DFT results

formula  case  method  remark  alloy formation energy referenced to the corresponding Ge2SeTe and Ge2STe sheets [meV per atom]
ordered GeSe0.125S0.375Te0.5  nanosheet  DFT-LDA  doubtful: it includes the strain energy of another functional's geometry  -0.596